According to LAK on r2SCAN geometries, an O atom (bonded to 1 In, 1 Ga and 1 Zn; 3.10 Å from the defect) at an O vacancy (charge +2; the missing O was bonded to 2 In, 1 Ga and 1 Zn; nearest metals Zn at 2.0 Å, In at 2.4 Å, Ga at 2.6 Å, In at 2.8 Å and Zn at 3.2 Å) in a-InGaZnO₄ obtained at a quenching rate of 3 K ps⁻¹ (remark: such values missed their lab check; a learned potential made the glass) has an oxygen-17 quadrupolar coupling C_Q of 4.91 MHz.

According to r²SCAN, a-Ga₂O₃ with interstitial H (charge -1, H coordinated to Ga at 1.52 Å, nearest-neighbour O of H at 2.41 Å) (remark: a learned potential made the glass; this method's wavenumbers just missed their lab check) has a highest harmonic wavenumber of H of 2103 cm⁻¹ and a Bader atomic charge of H of -0.35 e.

At the r²SCAN level, the vacancy-N pair (VAs–NAs) in cubic gallium arsenide (net charge -1 e) (remark: such values missed their lab check, which had only other elements; one k-point can split like atoms by about 0.3 eV) shows a Ga 2p XPS binding energy shift from the pristine host (initial-state approximation, one atom 0.9 Å away from the defect center) of 0.29 eV, a Ga 2p XPS binding energy shift from the pristine host (initial-state approximation, one atom 2.5 Å away from the defect center) of 0.21 eV, a Ga 2p XPS binding energy shift from the pristine host (initial-state approximation, one atom 2.8 Å away from the defect center) of 0.17 eV, a Ga 2p XPS binding energy shift from the pristine host (initial-state approximation, one atom 3.0 Å away from the defect center) of 0.04 eV, a Ga 2p XPS binding energy shift from the pristine host (initial-state approximation, one atom 3.1 Å away from the defect center) of 0.12 eV and a Ga 2p XPS binding energy shift from the pristine host (initial-state approximation, one atom 3.8 Å away from the defect center) of 0.20 eV.

According to HSE06 on r2SCAN+rVV10 geometries, Gd,Ti-codoped polar orthorhombic (Pca2_1) HfO₂ with Gd on 12.5% and Ti on 6.25% of the cation sites and compensating vacancies on 3.12% of the O sites (zero stress, single Hf₂₆Gd₄Ti₂O₆₂ SQS, homogeneous polarization switching via the tetragonal phase) (remark: not checked against measurements; the polar phase is strongly distorted; the tetragonal structure is distorted; the reversed state isn't stable) has an energy barrier to the tetragonal phase of 39.4 meV per formula unit.